We ran r2SCAN shifted to the HSE06 gap on tetragonal Bi₂TbO₄I (space group P4/mmm) and found that its ordinary refractive index at 589 nm is 2.60 and its refractive index at 589 nm for light polarized along c is 2.48.

When C8H10Br2Cl4N6O2Pd (space group P-1) is calculated with r2SCAN+rVV10 shifted to the HSE06 gap, the index of refraction at 24° to the a-axis for a wavelength of 589 nm is 1.66, the refractive index at 589 nm at 11° to the c axis is 1.87 and the refractive index at 589 nm for light polarized at 28° to b is 2.03.

When trigonal NpBiSrO₆ (space group P3̄1c) is calculated with r2SCAN shifted to the HSE06 gap + spin-orbit coupling, the ordinary refractive index at 589 nm is 2.40 and the refractive index at 589 nm for light polarized along c is 2.04.

When tetragonal NbTaCrO₆ (space group P4₂nm) is calculated with r2SCAN+U shifted to the HSE06 gap, the ordinary refractive index at 589 nm is 2.55 and the refractive index at 589 nm for light polarized along c is 3.33.

When tetragonal CrCoSbO₆ (space group P4₂nm) is calculated with r2SCAN+U shifted to the HSE06 gap, the ordinary refractive index at 589 nm is 2.72 and the refractive index at 589 nm for light polarized along c is 2.98.

We ran r2SCAN+U shifted to the HSE06 gap on triclinic MnPrGeO₅ (space group P1̄) and found that its index of refraction at 34° to the a-axis for a wavelength of 589 nm is 1.93, its refractive index at 589 nm for light polarized at 19° to b is 2.02 and its refractive index at 589 nm for light polarized along c is 2.14.

When tetragonal Fr₂PoBr₄Cl₂ (space group I4/mmm) is calculated with r2SCAN+rVV10 shifted to the HSE06 gap, the ordinary refractive index at 589 nm is 2.22 and the refractive index at 589 nm for light polarized along c is 2.05.

When monoclinic ScCd₂CsBr₈ (space group C2/m) is calculated with r2SCAN+rVV10 shifted to the HSE06 gap, the refractive index n along [010] at λ = 589 nm is 1.91, the index of refraction at 25° to the a-axis for a wavelength of 589 nm is 1.92 and the refractive index at 589 nm at 13° to the c axis is 1.96.

We ran r2SCAN shifted to the HSE06 gap on monoclinic Gd₃ONS₂ (space group C2/m) and found that its refractive index at 589 nm at 22° to the c axis is 2.46, its index of refraction at 31° to the a-axis for a wavelength of 589 nm is 2.47 and its refractive index n along [010] at λ = 589 nm is 2.50.

We ran r2SCAN+U+rVV10 shifted to the HSE06 gap on monoclinic VCuK₂Cl₆ (space group C2) and found that its refractive index at 589 nm at 3° to the c axis is 2.07, its refractive index n along [010] at λ = 589 nm is 2.10 and its RI at 589 nm (almost normal to the bc plane) is 3.52.

We ran r2SCAN shifted to the HSE06 gap on NaAg(NO3)2 (space group C2/c) and found that its refractive index at 589 nm at 27° to the c axis is 1.47, its refractive index n along [010] at λ = 589 nm is 1.83 and its index of refraction at 41° to the a-axis for a wavelength of 589 nm is 1.86.

We ran r2SCAN+rVV10 shifted to the HSE06 gap on monoclinic P₂S₅ (space group C2/c) and found that its refractive index at 589 nm at 13° to the c axis is 2.38, its index of refraction at 40° to the a-axis for a wavelength of 589 nm is 2.68 and its refractive index n along [010] at λ = 589 nm is 2.72.